DFT results

When interstitial W in monoclinic HfO2 (P21/c) (charge +4, atom: Hf with 7 O at 2.01 to 2.34 Å and 1 W at 2.51 Å, 2.5 Å from the defect) is calculated with r2SCAN (remark: the ground state's spin is unsure), the ground-state partial charge on hafnium from Bader analysis is 2.41 e and the Bader charge difference Δq of Hf (defective minus pristine crystal) is -0.24 e.